C12H10Br4 (P-1) / hybrid DFT (HSE06) / theoretical direct gap Eg^dir: 4.56 eV / theoretical Eg^SOC: 4.48 eV
Rb2HfO3 (Cmcm, orthorhombic) / DFT (r2SCAN) / a-axis electron effective mass: 0.44 m0 / effective electron mass in the c direction: 0.44 m0 / electron effective mass along b: 0.46 m0
BaSr4U3O14 (Cmce, orthorhombic) / hybrid DFT (HSE06) / theoretical direct gap Eg^dir: 3.98 eV / theoretical Eg^SOC: 3.56 eV / theoretical direct band gap with SOC: 3.56 eV
Li3VSiO4(CO3) (P21/m) / r2SCAN+U / m*_DOS (electrons): 30 m0 / effective density of states in the conduction band at 300 K: 4.2e+21 cm⁻³ / splitting between the lowest CB and the next like-spin CB: 0.00 eV / density-of-states mass md* for holes: 21 m0 / 300 K effective density of valence-band states NV: 2.4e+21 cm⁻³ / energy separation to the next valence band of the same spin: 0.08 eV
Ca2ZnCrN4 (Pmn21, orthorhombic) / DFT (r2SCAN) / conduction-band effective mass: 1.20 m0
C15H10BrClO (P-1, triclinic) / r2SCAN+rVV10 / conduction-band effective mass at 11° from [1−10]: 2.5 m0 / conduction-band effective mass at 23° from [110]: 12 m0
V2Rh5Pt (Amm2) / DFT (r2SCAN) / Drude plasma frequency: 4.35 eV / Fermi velocity vF (rms): 4.17 ×10⁵ m/s / resistivity–mean free path product (ρλ): 11.8 ×10⁻¹⁶ Ω m² / plasma frequency along the direction where it is lowest: 4.24 eV / largest principal value of ωp: 4.43 eV / ρλ product along the best axis: 11.3 ×10⁻¹⁶ Ω m²
FrMnP4O12 (P21, monoclinic) / r2SCAN+U / distance between the nearest phosphorus and oxygen atoms: 1.46 Å / distance between the nearest manganese and oxygen atoms: 1.92 Å / distance between the nearest francium and oxygen atoms: 3.01 Å